Calculated properties

crystal & symmetry & case & method & ΔH$_f$ [eV atom⁻¹] \\
\hline
MgHgCl4 & P-4m2 & - & PBE+D3(BJ) & -1.26 \\
HfSe$_4$Sn & - & freestanding sheet & PBE & -0.79 \\
ordered In$_{0.75}$Ga$_{0.25}$Sb & R3m & - & PET-OMat-S (machine-learned potential) & -0.11 \\
Fe$_3$GeRh$_2$ & Fd$\bar{3}$m & - & PBE & 0.04 \\
O$_3$TaZn & Pm$\bar{3}$m & - & SevenNet-0 (machine-learned potential) & -1.93 \\
Fe$_6$V$_7$ & R$\bar{3}$m & - & PBEsol & -0.16 \\
MoN$_2$Zr & P$\bar{6}$m2 & - & PET-MAD-S 1.6 (machine-learned potential) & -1.04 \\
CHfNV & R3m & - & r2SCAN & -1.21 \\